Calculated properties

Within hybrid DFT (HSE06), near-interface N vacancy in HfO₂/GaN(0001) (GaN side of interface 2, the N-face (000-1) of GaN facing HfO₂, 6.2 Å in, 4 Ga neighbours) (remark: one site in one model; a metastable level; this method missed its lab check) is found to have a vertical level above valence band of GaN (charge +2 to +1) of 1.47 eV, a relaxation energy after the vertical transition (charge +2 to +1) of 0.97 eV, a vertical level above valence band of GaN (charge +1 to +2) of -0.34 eV, a relaxation energy after the vertical transition (charge +1 to +2) of 0.85 eV and a mass-weighted displacement ΔQ between the charge states (+2/+1) of 3.7 amu^½ Å.
BAs (F-43m) with Sn on 3.12% of the B sites (1.1×10²¹ cm⁻³) (periodic array of neutral dopants, at the undoped r2SCAN lattice, no spin-orbit coupling) was studied in DFT (r2SCAN) (remark: the same calculation in HSE06 missed its lab check), where its calculated change in the band gap (undoped host with as many electrons in jellium) equals -0.010 eV, its optical effective mass (undoped host with as many electrons in jellium) equals 0.372 m_e and its unscreened plasma energy (undoped host with as many electrons in jellium) equals 2.06 eV.
Within PBEsol on HSE06 geometries, S on O's site next to a vacancy of Ga in β-Ga2O3 (C2/m) (charge 0, spin 1/2, on the Ga site with 4 O at a mean 1.84 Å and the O site with 3 Ga at a mean 1.87 Å, about C1 symmetry, nucleus: O with 3 Ga at 1.92 to 1.98 Å, 2.4 Å from the atom with the most spin) (remark: a lower, rearranged state exists; the sign means little, as η is near 1) is found to have a quadrupole coupling eQVzz/h of ¹⁷O of -1.18 MHz.
The recoil ejection of AlBr from the surface of initially clean Al(111) with 1.2 Br atoms added per nm² (whole AlBr group kicked along the outward surface normal, 6 Al–Al bonds to the surface, group's Al atom 2.37 Å below the topmost atom, 0.83 nm² cell, 0 K) was studied in DFT (r2SCAN) (remark: this method missed its lab check on differences between elements' cohesive energies), where its frozen-atom removal energy (to take neutral AlBr far away with every atom frozen) equals 2.49 eV.
Within dielectric-dependent range-separated hybrid r²SCAN, Mg_Mo defect in a free-standing 2H-MoSe₂ monolayer is found to have a most stable charge with Fermi level in mid gap of -1 e, a highest stable charge of 1 e and a lowest stable charge of -2 e.
Ge-Si bond breaking by H2O in the water-solvated GeH₂(SiH₃)-SiH₃ cluster model of SiGe (+4 explicit H2O, pure H2O, direct, no adduct) was studied in ωB97M-V/SMD//B3LYP-D4 (remark: this method missed its lab check; a structure keeps a stray imaginary mode), where its electronic energy of the first transition state relative to the separated reactants (2 Ge-O bonds form and Ge-Si breaks) equals 158.9 kJ/mol.
Within optB88-vdW on rev-vdW-DF2 geometries, an ordered monolayer of the thiol C6H5F9S (R-SH → RS* + ½ H2, R = 1H,1H,2H,2H-perfluorohexyl) on (0001) face of bare ruthenium (packing density 2.65 molecules/nm², 1 per supercell) (remark: not checked against measurements) is found to have a reaction energy per molecule (from the uncoated surface and the gas, negative if favourable) of -2.78 eV.
HF₂⁻-mediated Si–N bond breaking in the Si(NH₂)₃-NH₂ cluster model of silicon nitride in water (no further explicit waters, etchant at 1 mol/L, associative path) was studied in PBE0-D3(BJ)/SMD//B3LYP-D4 (remark: this method missed its lab check; with so few waters the separated reactants lie too high, so the etchant seems too reactive), where its Gibbs energy of the reactant complex relative to the separated reactants (25 °C) equals 20.9 kJ/mol, its Gibbs energy of the first transition state relative to the separated reactants (Si-F forms, 25 °C) equals 72.7 kJ/mol, its Gibbs energy of the first intermediate relative to the separated reactants (adduct, 25 °C) equals 9.5 kJ/mol, its Gibbs energy of the second intermediate relative to the separated reactants (adduct, 25 °C) equals 10.1 kJ/mol, its Gibbs energy of the second transition state relative to the separated reactants (Si-N breaks, 25 °C) equals 35.1 kJ/mol and its Gibbs energy of the product complex relative to the separated reactants (25 °C) equals -28.2 kJ/mol.
Within DFT (PBEsol), a CuInP₂S₆-type monolayer of CuSbP₂S₆ (antipolar state, polarization alternating row by row of cells, polar form's lattice parameters) (remark: not checked against measurements) is found to have an energy relative to the polar form of -12.2 meV per 10-atom cell.
near-interface O vacancy in Al₂O₃/GaN(0001) (2.9 Å into the amorphous Al2O3 from interface 2, the N face, (000-1), of GaN against Al2O3, total charge +1, reaction: H in the O vacancy → the vacancy + H on a nearby anion) was studied in HISS + transition-state theory with a kT/h prefactor (remark: one path at one site in one model; the products have a lower arrangement; not checked against measurements), where its log10 of the zero-point-corrected reverse rate per second (at 125 °C) equals 6.9 and its log10 of the zero-point-corrected reverse rate per second (at 400 °C) equals 9.6.
A Zn atom (bonded to 4 O; to 3 O without the defect; 3.62 Å from the defect) at an O vacancy with one H 2.1 Å away (charge -1; as H on metal; the missing O was bonded to 2 In and 2 Zn; the metals nearest to the vacant site are Zn at 1.7 Å, In at 2.0 Å, Zn at 2.3 Å, In at 2.6 Å and Zn at 2.6 Å) in a-InZnO (In:Zn = 1:3) was studied in LAK on r²SCAN geometries (remark: such values missed their lab check; a learned potential made the glass; it may ionize in a larger cell; metals trap two of the electrons, and in HSE06 such forms are almost never as stable as charge +1), where its quadrupole coupling C_Q of ⁶⁷Zn equals 37.5 MHz.
Si substituting for Ru at the Σ3 (112)[1-10] symmetric tilt grain boundary in CsCl-type RuAl (with 1.15 solute atoms per square nanometre) was studied in DFT (PBEsol) (remark: not checked against measurements), where its segregation energy from the same sort of site in bulk RuAl (negative if bound) (most stable site) equals -0.78 eV.
The In-N pair (In_{Ga}–Nᵢ) in GaN (gallium nitride) (M_tot = 1 μ_B at q = +2, M_tot = 2 μ_B at q = +1) was studied in DFT (r2SCAN) (remark: the pair isn't bound at some charges; one charge would lose its carrier to a band; this method missed its lab check), where its transition level above valence band (+2/+1) equals -0.05 eV and its transition level below conduction band (+2/+1) equals 2.42 eV.
Within r²SCAN+rVV10, one Kr atom in Y₂Si₂O₇ with an amorphous structure (at one cell's bottleneck, in a ring of 4 Y, 1 Si and 5 O atoms, centred 1.51 Å from the nearest atom of the undisturbed glass, closest contact Kr to O 2.53 Å) (remark: a learned potential made the glass; bonds of the glass change; counted from a lower form of the glass; a lower path may be missing) is found to have a length of the hop over the barrier of 1.8 Å, a largest net move of an atom of the glass in the hop over the barrier of 1.8 Å, a barrier of that single hop from its shallower side (at coarser settings) of 0.60 eV and a barrier of that single hop from its deeper side (at coarser settings) of 1.15 eV.
the cleavage of the Ge–Si bond by aqueous OH⁻ in the GeH₂(SiH₃)-SiH₃ cluster model of SiGe (2 extra explicit H2O, [etchant] = 1 M, direct route, no adduct) was studied in DLPNO-CCSD(T)/CBS//B3LYP-D4 plus ωB97M-V/SMD solvation (remark: this method missed its lab check; the change with temperature is unreliable; ωB97M-V's barriers for Ge and SiGe are far above those from measured etch rates), where its log10 of the Eyring rate per bond in s⁻¹ (80 °C, 1 mol/L of etchant) equals -5.1.
Within PBEsol (partly with r²SCAN force constants) + T-matrix and Boltzmann transport, Zn on C's site in C (Fd-3m) (neutral, 2 unpaired electrons, 1e20 defects/cm³) (remark: the same calculation in r2SCAN missed its lab check; leaves out scattering by the defect's spin or reorientation; rough, as its spin state depends on the k-points) is found to have a mean phonon-defect scattering rate (4 THz) of 610 ns⁻¹, a mean phonon-defect scattering rate (6 THz) of 66 ns⁻¹, a mean phonon-defect scattering rate (8 THz) of 360 ns⁻¹, a mean phonon-defect scattering rate (12 THz) of 270 ns⁻¹, a mean phonon-defect scattering rate (16 THz) of 160 ns⁻¹ and a mean phonon-defect scattering rate (24 THz) of 130 ns⁻¹.
Within RPBE//rev-vdW-DF2, RhH(CO)₄* → Rh(CO)₄* + H* on Rh(111) precovered with 7.9 CO/nm² (supercell area of 1.01 nm²) (remark: only an estimate, as no saddle converged) is found to have an energy of the transition state relative to the gas-phase reactant of 0.13 eV.
The band of the symmetric Si-O stretch of O bonded to Ga and Si (mixed with the Ga-O stretch of O bonded to Ga and Si; one mode per cell) at the reacting site after the step O-H* + O-SiH2(NEt2)* → (O)2SiH2* + HNEt2 (earlier: SiH2(NEt2)2 binds at O-H and loses NEt2 as HNEt2) on amorphous InGaZnO₄ surface with 6.9 OH groups per nm² (1.2 nm² surface cell) was studied in DFT (PBEsol) (remark: such values missed their lab check in r2SCAN+rVV10; one small patch, and a learned potential made the glass; the product may have lower forms), where its harmonic wavenumber equals 928 cm-1.
Within PBE0-D3(BJ)//ωB97X-D3(BJ), the gas-phase dissociative ionization e⁻ + TaCl4(NMe2) → TaCl4 + NMe2⁺ (rearranged) + 2 e⁻ (remark: not checked against measurements) is found to have a thermochemical threshold energy at 0 K of 9.05 eV.
the oxygen vacancy (V_O) close to the interface of indium-terminated InAs(001) with Al₂O₃ (1.8 Å into the amorphous Al2O3 from interface 2, the lower cation-terminated (001) face of InAs against Al2O3, at a site bonded to 3 Al, Fermi level at the VBM of InAs, against O2 molecules) was studied in hybrid DFT (HSE06) (remark: one site in one model; the defect moves or rebonds away from this site; not converged with the cell's size; a lower structure may be missing; not checked against measurements), where its formation energy (charge +2) equals 0.73 eV.
Within r²SCAN ΔSCF on r²SCAN+rVV10 geometries, an O atom (bonded to H and C, and to Al of the surface; accepting an H bond from O, donating an H bond to O) of intact adsorbed EtOH on hydroxylated α-Al₂O₃(1-102) (4.1 terminal OH/nm², 4.1 bridging OH/nm²) (adsorbed at a surface density of 0.82 × 10¹⁴ per cm²) (remark: not checked against measurements) is found to have a core-level O 1s binding-energy shift (relative to O bonded to H and C in gaseous EtOH) of -0.49 eV, an initial-state part of the O 1s shift (relative to O bonded to H and C in gaseous EtOH) of 1.24 eV and a final-state (screening) part of the O 1s shift (relative to O bonded to H and C in gaseous EtOH) of -1.73 eV.
Within rev-vdW-DF2, the band of the bend of OH bonded to Hf and Si (one mode per cell) at the reacting site after the step O-HfCl3* + tBuOH → O-HfCl2(OtBu)* + HCl (earlier: HfCl4 binds at O-H and loses Cl as HCl) on hydroxylated α-cristobalite SiO₂(101) (single silanols, 4.9 OH/nm²) (1.6 nm² surface cell) (remark: not checked against measurements; the product may have lower forms) is found to have an infrared intensity (per cell, field normal to the surface) of 190 km/mol.
The Ti-vacancy pair (Ti_{Hf}–V_{O}) in polar orthorhombic hafnium oxide (No. 29) (charge -2, spin 1, on the O site with 4 Hf at a mean 2.18 Å, about C1 symmetry, nucleus: O with 2 Hf at 2.04 Å and 1 Ti at 2.19 Å, 2.19 Å from the atom with the most spin) was studied in hybrid DFT (HSE06) (remark: the electron may be partly the host's own; the sign means little, as η is near 1), where its quadrupole coupling eQVzz/h of ¹⁷O equals -1.24 MHz and its field-gradient asymmetry η equals 0.97.
Within r²SCAN+rVV10, the reaction N-SiH2(NEt2)* + NH3 + NH3 → N-SiH2(NH2)* + HNEt2 + NH3 (co-reactant's ligand exchange; following N-H* + SiH2(NEt2)2 → N-SiH2(NEt2)* + HNEt2; the grafted Si is bonded to one NH of the surface) on (0001)-oriented beta-Si₃N₄ with surface concentrations of 6.0 NH₂/nm2 and 6.0 NH/nm2 (cell area 1.50 nm²) is found to have a highest occupied level of the slab (before the step, relative to vacuum) of -4.36 eV, a lowest unoccupied level of the slab (before the step, relative to vacuum) of -0.57 eV, a highest occupied level of the slab (after the step, with any gaseous product gone, relative to vacuum) of -4.47 eV and a lowest unoccupied level of the slab (after the step, with any gaseous product gone, relative to vacuum) of -0.60 eV.
Within DFT (r2SCAN), Si diffusion along the coincidence interface of Rh(111) with Si-terminated 3C-SiC(111) (commensurate 4:3 interface supercell, rotated 30°, SiC strained 0.7%/0.7%) (remark: this method missed its lab check; an idealized interface) is found to have an energy of the substitutional Si above the most stable state of Si there of 0.00 eV, an energy of the pair of substitutional Si and a vacancy on Rh sites above the most stable state of Si there of 1.35 eV and an energy of the Si interstitial or interstitialcy above the most stable state of Si there of 2.06 eV.
Within DFT (r2SCAN), cubic AlSb (aluminum antimonide) (No. 216) (shear plane (111), shear direction [11-2], remaining stresses zero) is found to have a strain normal to the plane (at 21% shear strain) of -0.1 %, a strain normal to the plane (at 24.5% shear strain) of -0.3 %, a strain normal to the plane (at 28% shear strain) of -0.7 %, a strain normal to the plane (at 31.5% shear strain) of -1.1 %, a strain normal to the plane (at 35% shear strain) of -1.6 % and a strain normal to the plane (at 38.5% shear strain) of -2.2 %.
Within HISS, a V_O–F complex near the interface of Al₂O₃ with As-terminated In₀.₅Ga₀.₅As(001) (1.8 Å into the amorphous Al₂O₃ from interface 1, the upper (001) face of In₀.₅Ga₀.₅As terminated in arsenic, against Al₂O₃) (remark: one site in one model; a metastable level in HSE06; the same calculation in HSE06 missed its lab check) is found to have a transition level above valence band of In0.5Ga0.5As (0/-1) of 0.52 eV.
wurtzite Al₀.₆₇Sc₀.₃₃N co-doped with Ca (8.33% of cation sites) and Ti (8.33% of cation sites) (fully relaxed Al₂₄Sc₁₆Ti₄Ca₄N₄₈ supercell, one special quasi-random structure) was studied in DFT (r2SCAN) (remark: the same calculation in r2SCAN+rVV10 missed its lab check), where its optical permittivity perpendicular to c equals 5.40 and its optical permittivity along c equals 5.68.
An O atom (bonded to 1 Ga and 3 Zn; 3.34 Å from the defect) (the lower in coupling of 2 such) at interstitial H (charge -1; as a hydroxyl; nearest metals Zn at 2.4 Å, Ga at 2.4 Å, Zn at 2.4 Å, Zn at 2.6 Å and Ga at 3.2 Å) in a-GaZnO (Ga:Zn = 1:1) was studied in LAK on r²SCAN geometries (remark: such values missed their lab check; a learned potential made the glass; metals trap two of the electrons; includes a lasting rearrangement of the glass), where its quadrupole coupling C_Q of ¹⁷O equals -2.86 MHz.
An In atom (bonded to 6 O; 2.50 Å from the defect) at interstitial H (charge +1; as a hydroxyl; nearest metals In at 2.5 Å, In at 2.5 Å, In at 2.6 Å, In at 3.1 Å and Ga at 3.3 Å) in a-In–Ga–Zn–O with cation ratio In:Ga:Zn = 3:2:1 was studied in DFT (r2SCAN) (remark: such values missed their lab check, which had only other elements; a learned potential made the glass), where its quadrupole coupling C_Q of ¹¹⁵In equals 274 MHz and its field-gradient asymmetry η equals 0.27.
Within DFT (r2SCAN), vacancy-mediated migration of Li in cubic NbC (niobium carbide) (No. 225) (replacing niobium, with a niobium-site vacancy as its partner) (remark: not checked against measurements; may not be converged with the cell's size) is found to have a solute-vacancy binding energy (positive if they attract) of -0.22 eV.
The reaction SnCl2(g) → SnCl2* (addition to dangling bonds; the Sn atom bridges the two sites) at the two atoms of one dimer (bare Ge and bare Ge) on otherwise H-covered Ge(001) with a (2×1) reconstruction (2.56 nm² supercell) was studied in r²SCAN+rVV10, where its length of the new Sn-Ge bond in the product (shorter of two) equals 2.65 Å and its length of the new Sn-Ge bond in the product (longer of two) equals 2.65 Å.